Compound  Symmetry  System  Method  Median mean free path Λ of thermal energy carriers [nm]  Median phonon group velocity (heat-carrying modes) [km s⁻¹]  Median relaxation time τ of the heat carriers [ps]
monoclinic CoNbO₄  C2/m  for T = 600 K  r2SCAN+U  40  3.8  8.3
orthorhombic Cs₂P₂S₆  Immm  for T = 300 K  r2SCAN+rVV10  8.9  1.7  4.7
trigonal CaPdIrO₆  P3̄1c  for T = 600 K  DFT-r2SCAN  16  2.6  5.7
monoclinic AuCrSe₄  P2/m  for T = 600 K  DFT-r2SCAN  29  1.8  16
orthorhombic BaSrMnS₃  Pnma  for T = 600 K  r2SCAN+rVV10  8.5  2.3  3.7
BaZn(SeO4)2  R-3  at 600 K  DFT-r2SCAN  4.6  2.1  1.8
orthorhombic PbAlO(BO₃)  Pnma  for T = 600 K  DFT-r2SCAN  17  2.2  7.3
Ba3MnHf2O9  P-3m1  at 600 K  r2SCAN+U  26  2.9  7.5
orthorhombic CaY₂Te₄  Imma  for T = 300 K  r2SCAN+rVV10  37  1.7  22
tetragonal CuMnTeO₆  P4₂nm  for T = 600 K  r2SCAN+U  10  3.2  2.9
4H-zinc sulfide  -  for T = 600 K  DFT-r2SCAN  130  2.7  44
Ca2GaAlO5  Ima2  at 300 K  DFT-r2SCAN  36  4.2  7.9
CuAuS  Cmcm  at 300 K  DFT-r2SCAN  19  1.8  10
orthorhombic Bi₂OS₂  Cmc2₁  for T = 300 K  DFT-r2SCAN  13  1.6  8.0
monoclinic ordered Cd₀.₅Zn₀.₅Te₀.₂₅Se₀.₇₅  C2  for T = 300 K  r2SCAN+rVV10  110  2.0  57
CaGa2O4  P21/c  at 600 K  DFT-r2SCAN  11  2.7  3.5
rhombohedral Rb₂Zr(IO₃)₆  R3̄  for T = 600 K  DFT-r2SCAN  5.2  1.8  2.6
rhombohedral BiFe(BO₃)₂  R3̄  for T = 300 K  r2SCAN+U  23  2.8  7.9
monoclinic CuMg₂O₃  C2/m  for T = 300 K  DFT-r2SCAN  69  4.5  13
NdAlGe2O7  P21/c  at 300 K  DFT-r2SCAN  66  3.3  14
CaAlSiO4F  C2/c  at 300 K  DFT-r2SCAN  18  4.1  3.6
monoclinic MnTa₂Se₄  C2/m  for T = 300 K  DFT-r2SCAN  21  2.1  10
monoclinic LaBiO₄  C2/c  for T = 300 K  DFT-r2SCAN  29  2.4  10
tetragonal Ta₂Co₂GaSb  I4̄2d  for T = 300 K  DFT-r2SCAN  89  2.8  27
BaInAlF6  P3m1  at 300 K  DFT-r2SCAN  1.4  1.6  1.1
monoclinic BaLaZrN₃  P2₁/m  for T = 600 K  DFT-r2SCAN  9.5  2.5  3.4
hexagonal NaBaBi  P6̄2m  for T = 300 K  r2SCAN+rVV10  25  1.5  19
orthorhombic SrCaZnP₂  Cmc2₁  for T = 300 K  DFT-r2SCAN  38  2.8  12
trigonal Ce₂N₂Se  P3̄m1  for T = 600 K  DFT-r2SCAN  20  2.5  7.8
ZnVO3  Pnma  at 300 K  r2SCAN+U  15  3.4  4.4
tetragonal Ra₂PbO₄  I4/mmm  for T = 300 K  DFT-r2SCAN  24  2.0  12
LiAuF4  C2/c  at 300 K  DFT-r2SCAN  13  1.7  7.1